DFT results

Crystal & Symmetry & System & Method & Remark & Result \\
\hline
Ta(CH$_2$)(CH$_3$)* → Ta(CH$_3$)* + CH$_2$* on the N-terminated ε-TaN(10$\bar{1}$1) surface & - & - & r2SCAN+rVV10//rev-vdW-DF2 & the same calculation in rev-vdW-DF2 missed its lab check & intrinsic activation energy of the surface step, from the adsorbed reactant 0.65 eV \\
cubic diamond (carbon) & - & $\mathrm{Si_{C}}$–$\mathrm{V_{C}}$, charge +1, spin 1/2, about C2h symmetry, nucleus: Si with 6 C at 1.98 to 2.00 Å, part of the defect, 1.98 Å from the atom with the most spin & DD-PBE0 on HSE06 geometries & the isotropic part lacks core polarization & isotropic HFCC of ²⁹Si 86.3 MHz; anisotropic ²⁹Si hyperfine constant b (A∥ = a + 2b) 1.87 MHz \\
α-quartz SiO2(0001) with 9.7 geminal silanols per nm² & - & etch step (*O)Si(OH)3 + H2O(g) + H2O(g) → *OH + H2O(g) + Si(OH)4(g) (H2O breaking the last Si-O back bond, with a second H2O as the proton's relay; once the site has reacted with 1 H2O), 1.44 nm² cell & transition-state theory on rev-vdW-DF2//r2SCAN+rVV10 & r2SCAN+rVV10 missed its lab check on barriers; a higher saddle may lie on the way; the products lie above the transition state & log10 of the forward rate constant (s⁻¹) at 25 °C, starting from the adsorbed reactant -25.6; log10 of the forward rate constant (s⁻¹) at 250 °C, starting from the adsorbed reactant -9.9; log10 of the forward rate constant (s⁻¹) at 600 °C, starting from the adsorbed reactant -1.6 \\
Zr(CH$_3$)Br$_3$/D0_23-ZrAl$_3$(110) (Al-terminated) & - & - & rev-vdW-DF2 & this method missed its lab check & formation energy (reference phases: Zr(s), HBr(g), CH$_4$(g), H$_2$(g)) -5.97 eV \\
3.7 Cl/nm² adsorbed on the initially bare 4H-SiC (11$\bar{2}$0) surface & - & surface unit cell of 1.07 nm² & HSE06//r2SCAN+rVV10 & r2SCAN+rVV10 missed its lab check on level shifts & vacuum-level shift ΔE$_{vac}$ from the unmodified surface, with the slab-interior potential as reference 0.47 eV \\
aqueous-phase scission of the tin–oxygen bond in Sn(OH)$_3$-OSn(OH)$_3$ (a molecular model for SnO$_2$) by the HF$_2$⁻ ion & - & 6 additional explicit water molecules, 1 M etchant, pathway in which the metal first binds the incoming group & PBE0-D3(BJ)/SMD//B3LYP-D4 & this method missed its lab check; includes the metal's uptake of water; the metal may hold too few waters; forms with a further bridge, which can be much lower, were left out & third-intermediate free energy relative to infinitely separated reactants (non-water ligand added to the metal, bond still intact, T = 25 °C) -89.5 kJ/mol; ΔG of the product complex vs. separated reactants (25 °C) -126.0 kJ/mol \\
interstitial H near the a-La$_2$O$_3$/a-HfO$_2$ interface & - & on the a-La$_2$O$_3$ side, 1.2 Å from interface 1, bonds: 1 O at charge +1, 3 La at charge -1, Fermi level at the valence band maximum of a-La$_2$O$_3$, chemical potential from H$_2$ molecules & r2SCAN & one site in one model; includes a wider rearrangement of the stack; not checked against measurements & formation energy of the +1 charge state -2.37 eV \\
clean Ru(0001) & - & band of the rock of CH3 bonded to Si (mixed with the rock of CH3 bonded to Ru and Si; the higher in wavenumber of 2 such; one mode per cell) at the reacting site before the step SiMe3* → SiMe2* + Me* (earlier: SiMe3(NMe2) dissociates at its bond to NMe2), 1.0 nm² supercell & PBEsol & such values missed their lab check in r2SCAN+rVV10 & harmonic vibrational frequency 782 cm⁻¹ \\
elementary step CH$_3$CH$_2$I* → C$_2$H$_5$* + I* on PF$_3$-covered Rh(111) with 3.0 preadsorbed PF$_3$ per nm² & - & 1.01 nm² surface supercell & RPBE//rev-vdW-DF2 & not checked against measurements & reaction energy with each species adsorbed separately -1.00 eV \\
N(CH$_3$)$_3$ adsorbed on the (10$\bar{1}$1) facet of Ni$_2$Al$_3$ with Al as the terminating layer & - & - & rev-vdW-DF2 & this method missed its lab check on binding energies & harmonic free energy of adsorption at 10 Pa and 200 °C 0.19 eV; harmonic free energy of adsorption at 10 Pa and 300 °C 0.45 eV; harmonic free energy of adsorption at 10 Pa and 400 °C 0.70 eV \\
2H-MoSe2 & P63/mmc & Ca on Mo's site & DD-RSH-CAM & a charge may not be stable; a further charge may be stable & minimum stable charge q$_{min}$ -2 e \\
ordered Hf$_{0.5}$Zr$_{0.5}$O$_2$ & P2$_1$ & $\mathrm{Au_{Hf}}$ center, ordered alloy & r2SCAN with HSE06 band edges & - & max. stable charge state q 1 e; minimum stable charge q$_{min}$ -3 e \\
(100) AgCl surface & - & reaction Ag(Me2amd)* → Ag vacancy + Ag(Me2amd)(g) (Me2amd = N,N'-dimethylacetamidinate) at a top Ag atom (originally bonded to 4 Cl), surface unit cell of 1.81 nm² & rev-vdW-DF2//r2SCAN+rVV10 & not checked against measurements; the whole slab distorted, so it may not be the real surface & E$_{des}$(etch product) 3.06 eV \\
Cr-substituted wurtzite GaN (8.33% cation-site substitution) & - & fully relaxed Ga$_{44}$Cr$_4$N$_{48}$ supercell, one special quasi-random structure & r2SCAN+rVV10 & not checked against measurements; the gap is narrow, which makes responses unsure & ε$_⊥$^S (static, E ⊥ c) 10.61; static relative permittivity ε$_r$ along c at constant strain 12.21 \\
InSb (space group F-43m) doped with 4.5×10²⁰ cm⁻³ B occupying 3.12% of the In sublattice & - & non-SOC calculation, ordered array of charge-neutral dopants, undoped r2SCAN+rVV10 cell parameters & HSE06 on r2SCAN geometries & not checked against measurements & VBM shift upon doping, with host-core alignment -0.004 eV; band-unfolding weight of the VBM state 96 %; B share of the VB edge 0.3 %; shift of the conduction band minimum on doping, referenced to the host atomic cores -0.154 eV; spectral weight retained by the conduction band edge 91 %; boron character of the conduction band edge 2.7 % \\
insertion reaction AlCl3 + GeH2 → Al(GeH2Cl)Cl2 in the gas phase & - & - & ωB97M-V//ωB97X-D3(BJ) & - & Eckart tunneling coefficient of the highest-lying transition state at 100 °C 1; Eckart tunneling coefficient of the highest-lying transition state at 200 °C 1; Eckart tunneling coefficient of the highest-lying transition state at 300 °C 1; Eckart tunneling coefficient of the highest-lying transition state at 400 °C 1 \\
zinc-blende ZnSe & - & B on Zn's site, charge +1 & r2SCAN + T-matrix & not checked against measurements; the defect's scattering is probably a little low; a charged defect's resonance can depend on the cell's size & lowest resonance frequency of phonon scattering from scattering phase shifts, sharp and broad resonances alike 3.1 THz \\
m-zirconium(IV) oxide & - & $\mathrm{Ti_{Zr}}$–$\mathrm{O_{i}}$, charge 0, atom: O with 1 O at 1.48 Å and 3 Zr at 2.12 to 2.71 Å, part of the defect & PBEsol ΔSCF on r2SCAN geometries & such values missed their lab check & O 1s binding energy minus its site-averaged value in the defect-free lattice 1.92 eV \\
an SnS-type monolayer of PbGeS2 (Ge and S above, Pb and S below) & - & in a form with the polar displacement turned along the zigzag axis, on the polar form's lattice & r2SCAN & not checked against measurements & total energy with respect to the polar structure 263.29 meV per 4-atom cell \\
amorphous In-Ga-Zn-O (In:Ga:Zn = 1:3:6) & - & O atom (bonded to 2 Ga and 2 Zn; 3.79 Å from the defect) at an O vacancy holding one H (charge -1; as H on metal; the missing O was bonded to 1 In, 1 Ga and 2 Zn; nearest metals Zn at 1.6 Å, Zn at 1.8 Å, Ga at 2.2 Å, In at 2.3 Å and Zn at 2.6 Å) & r2SCAN & such values missed their lab check; a learned potential made the glass; it may ionize in a larger cell; metals trap two of the electrons, and in HSE06 such forms are almost never as stable as charge +1 & electric quadrupole coupling constant C_Q of the O-17 nucleus 4.31 MHz; quadrupolar asymmetry 0.47 \\
Ga vacancy near the pseudomorphic Al$_{0.25}$Ga$_{0.75}$N/GaN(0001) interface & - & 3.5 Å inside Al$_{0.25}$Ga$_{0.75}$N, measured from interface 2 with the N-polar (000$\bar{1}$) face of GaN, bonded to 4 N & HSE06 & one site in one model & net spin moment, q = -2 1 μ_B; shortest N-N distance across the vacancy in charge state -2 3.50 angstrom; Hirshfeld spin moment of the N atom carrying the most spin, charge state -2 0.74 μ_B \\
aqueous cleavage of the Si-O bond of the silicon oxynitride cluster model Si(NH$_2$)$_3$-OSiH$_3$ by OH⁻ with N(CH$_3$)$_4$⁺ & - & reactants plus 3 explicit H2O, preformed etchant complex conc. 1 M, associative mechanism & r2SCAN-D4/SMD//B3LYP-D4 & this method missed its lab check & free energy of the pre-reaction complex with respect to the isolated reactants at 25 °C 15.8 kJ/mol; free energy of TS1 (Si–O formation with H transfer) relative to the isolated reactants at 25 °C 55.0 kJ/mol; Gibbs free energy change for forming the intermediate adduct from the separated reactants at 25 °C 18.3 kJ/mol; ΔG of TS2 vs. separated reactants (Si–O cleavage, 25 °C) 36.9 kJ/mol; ΔG of the product complex vs. separated reactants (25 °C) -15.3 kJ/mol \\
H/Si(110) at a coverage of one H on every top-layer Si atom & - & etch step (*Si)(*SiH)2Si• + CF4(g) → (*Si)(*SiH)2SiF + CF3(g) (the dangling bond taking F from CF4), 1.25 nm² supercell & RPBE//r2SCAN+rVV10 & not checked against measurements & binding energy of the reactant to the surface (negative if bound) 0.06 eV; ΔE$_{rxn}$ with reactants and products at infinite separation -0.27 eV; reaction energy before product desorption (relative to isolated reactants) -0.17 eV; desorption energy E$_{des}$ of the volatile product -0.10 eV \\
Hf$_{0.5}$Zr$_{0.5}$O$_2$ (polar orthorhombic Pca2₁) doped with Mg on 6.25% of the cation sublattice and charge-balanced by vacancies on 3.12% of O sites & - & (111) film, 0% biaxial strain, Hf$_{15}$Zr$_{15}$Mg$_2$O$_{62}$ SQS cell, homogeneous polarization switching via Pbcm with O crossing the cation planes & HSE06 on r2SCAN+rVV10 geometries & - & theoretical band gap (at the transition state) 4.88 eV \\
amorphous Ga$_2$O$_3$ & - & O atom (bonded to 3 Ga; 2.07 Å from the defect) at an O vacancy (charge 0; the missing O was bonded to 3 Ga; nearest metals Ga at 2.1 Å, Ga at 2.1 Å, Ga at 2.3 Å, Ga at 3.0 Å and Ga at 3.2 Å) & LAK on r2SCAN geometries & such values missed their lab check; a learned potential made the glass & electric quadrupole coupling constant C_Q of the O-17 nucleus 4.41 MHz \\
tetragonal hafnium(IV) silicate (HfSiO$_4$) & I4$_1$/amd & $\mathrm{Sb_{Hf}}$ center, total magnetization (μB): 1 for q = 0, 0 for q = -1 & r2SCAN & one charge is never the lowest (negative U); this method missed its lab check & ε(0/-) − E$_v$ 2.46 eV; E$_c$ − ε(0/-) 3.54 eV \\
amorphous ternary oxide containing indium and zinc in a mole ratio of 1 to 1 & - & In atom (neighbours O at 2.05, 2.11, 2.12, 2.22 and 2.41 Å; nearest metal Zn at 3.01 Å; 2.38 Å from the defect) at interstitial H (charge +1; as a hydroxyl; nearest metals In at 2.4 Å, Zn at 2.4 Å, In at 2.7 Å, Zn at 2.7 Å and In at 2.7 Å) & r2SCAN & not checked against measurements; a learned potential made the glass; without the cell's charged background, about 0.2 eV higher per unit of positive charge; with the core hole its sign may differ & ΔE$_B$(In 1s, initial state) with respect to the pristine-film In average 0.33 eV; initial-state contribution to the In 1s binding energy shift, referenced to the same atom with no defect present 0.46 eV \\
amorphous In-Ga oxide (In:Ga = 2:1) & - & O atom (bonded to 1 In and 3 Ga; 3.63 Å from the defect) at interstitial H (charge +1; as a hydroxyl; nearest metals In at 2.3 Å, In at 2.6 Å, In at 2.7 Å, In at 2.7 Å and Ga at 3.0 Å) & HSE06 on r2SCAN geometries & such values missed their lab check; a learned potential made the glass & electric quadrupole coupling constant C_Q of the O-17 nucleus 2.62 MHz \\
Si$_2$Cl$_6$/N(CH$_3$)$_2$-covered tetragonal MoSi$_2$(112) (Si-terminated, 3.2 N(CH$_3$)$_2$/nm²) & - & 1.24 nm² surface supercell & optB88-vdW//rev-vdW-DF2 & the same calculation in rev-vdW-DF2 missed its lab check on clean surfaces & energy of adsorption (negative = exothermic) -0.81 eV; ΔΔE_ads vs. clean surface (positive = weaker binding) -0.08 eV \\
Ru-for-Al substitution at the Σ7 [$\bar{1}$11] (321) symmetrical tilt GB of NiAl (CsCl prototype) & - & with 1.09 solute atoms per square nanometre & PBEsol & not checked against measurements & minimum E$_{seg}$ with respect to an equivalent bulk NiAl site (negative if bound) -0.54 eV \\
N on Si's site with added H near the interface of HfO2 on Si(001) & - & 8.2 Å into the Si from interface 2, the lower (001) face of Si against HfO2 & HSE06 & one site in one model; the passivant doesn't stay bonded at the defect & net spin moment, q = 0 0.00 μ_B \\
amorphous In-Ga-Zn oxide (In:Ga:Zn = 2:3:1) & - & H atom (of a hydroxyl; nearest O at 0.997 and 1.75 Å; its O has Ga at 1.91 Å (which has 4 O), In at 2.29 Å (6 O), In at 2.52 Å (4 O)) at interstitial H (charge -1; as a hydroxyl; nearest metals Ga at 2.3 Å, Ga at 2.3 Å, Ga at 2.7 Å, In at 2.8 Å and In at 2.9 Å) & r2SCAN & such values missed their lab check, which had only other elements; a learned potential made the glass; metals trap two of the electrons, and in HSE06 such forms are almost never as stable as charge +1 & ²H NMR quadrupolar coupling parameter C_Q 0.201 MHz; quadrupolar asymmetry 0.10 \\